Sb8Te4SeS7 (No. 6) by r²SCAN+rVV10 (remark: doubtful: it includes the strain energy of another functional's geometry) → ΔE_mix vs. Pm Sb8Se5S7 and Pm Sb8Te5S7 0.723 meV per atom